GeNi3Si3Ta [Pm, #6] (+0.75% biaxial strain in the (001) plane) was studied in PBEsol, where its longest distance from Ge to its first shell of neighbours equals 2.923 Å and its strain normal to the (001) plane equals -0.783 %.

Within PBEsol, B2CGePb [Ima2, #46] (at 6 GPa) is found to have a longest distance from Ge to its first shell of neighbours of 2.172 Å and a change in volume of -7.659 %.

GeSiVZr [Pmm2, #25] was studied in PBEsol, where its longest distance from Ge to its first shell of neighbours equals 3.093 Å.

PdNiGeSi [Pm] (+2.4% uniaxial strain along [100]) was studied in PBEsol, where its longest distance from Ge to its first shell of neighbours equals 2.793 Å and its mean transverse strain equals -1.180 %.

Within PBEsol, GeN4SiZn2 [P21, #4] (+3% biaxial strain in the (001) plane) is found to have a longest distance from Ge to its first shell of neighbours of 1.892 Å and a strain normal to the (001) plane of -1.867 %.

Within PBEsol, Ge2N4Si [Cc, #9] (at 8 GPa) is found to have a longest distance from Ge to its first shell of neighbours of 1.854 Å and a change in volume of -3.440 %.

Within PBEsol, Ti4Ni4GeSi3 [Pm] (at 8 GPa) is found to have a longest distance from Ge to its first shell of neighbours of 2.598 Å and a change in volume of -3.945 %.

Within PBEsol, Pt3NiGeSi3 [Pm] (-1% uniaxial strain along [100]) is found to have a longest distance from Ge to its first shell of neighbours of 2.773 Å and a mean transverse strain of 0.338 %.

Within PBEsol, Pd3Zn3SnGe (palladium zinc tin germanide) [Pm, #6] (+1.2% biaxial strain in the (001) plane) is found to have a longest distance from Ge to its first shell of neighbours of 2.942 Å and a strain normal to the (001) plane of -1.665 %.

Within rVV10, α-GeSe [Pnma, #62] (+2% biaxial strain in the (100) plane) is found to have a longest distance from Ge to its first shell of neighbours of 2.659 Å and a strain normal to the (100) plane of -1.027 %.

C3GeSi3Sn [Pm, #6] (-1.6% biaxial strain in the (010) plane) was studied in LDA, where its longest distance from Ge to its first shell of neighbours equals 2.286 Å and its strain normal to the (010) plane equals 1.181 %.

Within PBEsol, GeSi [Cm, #8] (+1.2% biaxial strain in the (001) plane) is found to have a longest distance from Ge to its first shell of neighbours of 2.474 Å and a strain normal to the (001) plane of -0.752 %.

Within r2SCAN, GeSi3Sn2 [Imm2, #44] (+0.8% uniaxial strain along [001]) is found to have a longest distance from Ge to its first shell of neighbours of 2.609 Å.

GePt2Si [Pmma, #51] was studied in PBE, where its longest distance from Ge to its first shell of neighbours equals 2.613 Å.

Ge2HfN4O2Si [P1, #1] was studied in PBE, where its longest distance from Ge to its first shell of neighbours equals 1.886 Å.

Within PBEsol, GeIr2Si [Pmn21, #31] (-3% uniaxial strain along [100]) is found to have a longest distance from Ge to its first shell of neighbours of 2.782 Å and a mean transverse strain of 1.062 %.